First-principles data

We ran PET-OMAD-S (machine-learned potential) on Ga2AlPAs2 (space group Imm2) and found that its lowest optical phonon at the zone centre (negative if imaginary) is 71.83 cm⁻¹.